Formula, Symmetry, Case, Functional, Remark, Result
wurtzite-type Al₀.₇₅Sc₀.₂₅N containing Hf at 6.25% of cation sites and charge-balancing cation vacancies at 2.08% of cation sites, -, "(0001) monodomain film, in-plane biaxial strain +1%, a single quasi-random Al₃₂Sc₁₂Hf₃N₄₈ configuration", r2SCAN+rVV10, not checked against measurements, elastic stiffness C11 297 GPa; elastic stiffness C12 146 GPa; elastic stiffness C13 126 GPa; elastic stiffness C33 200 GPa; elastic stiffness C44 114 GPa
gaseous As(vinyl)3, -, name: trivinylarsine, r2SCAN-D4//ωB97X-D3(BJ), not checked against measurements, first vertical ionization energy 8.39 eV; ionization energy (adiabatic) 7.64 eV
"H-containing amorphous SiBCN (8 at.% H, simulated as Si₂₈B₂₄N₅₄C₈H₁₀)", -, "one Kr atom, at one cell's bottleneck, in a ring of 4 Si, 3 B and 7 N atoms, centred 1.6 Å from the nearest atom of the undisturbed glass, closest contact Kr to B 2.17 Å, at the transition state", r2SCAN+rVV10, the glass is a bond-switching model, highest harmonic frequency of the guest (host atoms fixed) 290 cm^-1; 2nd highest harmonic frequency of the guest (host atoms fixed) 170 cm^-1
Ta(NMe2)5 adsorbed on bare Mo(110), -, "non-dissociative adsorption, θ = 0.89 nm⁻²", r2SCAN+rVV10, "partly dissociated, with a bond stretched by over 18%; at best metastable, as a reacted form is lower in r2SCAN+rVV10", net charge of the adsorbed species by Bader partitioning -0.99 e; change in work function on adsorption (ΔΦ) -1.68 eV
dissociation of adsorbed cyclo[CH(SiI₂)CHCHCHCH] into adsorbed Cp and SiI₂ on the Si-terminated C49-TiSi₂(021) surface (lattice parameters a < c < b), -, -, RPBE//rev-vdW-DF2, not checked against measurements; an adsorbate has partly split, "reaction energy relative to isolated adsorbed species, without coadsorbate interactions -0.39 eV"
"mono-H-terminated Si(111), one H per top-layer Si", -, "etch step (*Si)SiH3 + HCl(g) → *SiH + SiH3Cl(g) (HCl breaking the last Si-Si back bond), surface area of 1.15 nm² per cell", r2SCAN+rVV10, -, bond distance of the new Si–H bond in the final state 1.50 angstrom
rutile germania, "P4₂/mnm, #136", "S at the O position, neutral defect, directionally averaged", r2SCAN + T-matrix and Boltzmann transport, this method missed its lab check, "κ_lat(300 K) at a defect concentration of 1×10¹⁷ cm⁻³ 53.5 W/mK; phonon thermal conductivity at room temperature and a defect density of 1 × 10¹⁸ cm⁻³ 53.3 W/mK; lattice heat conductivity for 1 × 10¹⁹ defects per cubic centimeter at room temperature 51.6 W/mK; phononic thermal conductivity at room temperature with 1 × 10²⁰ defects per cubic centimeter 41.8 W/mK; κ_ph (T = 300 K, n_def = 1 × 10²¹ cm⁻³) 20.8 W/mK"
gas-phase ion-pair formation e⁻ + WO2(NMe2) → WO(NMe2)⁺ + O⁻ + e⁻, -, -, CCSD(T)//ωB97X-D3(BJ), not checked against measurements; a ground state's spin is unsure, "E_th (thermochemical, 0 K) 13.26 eV"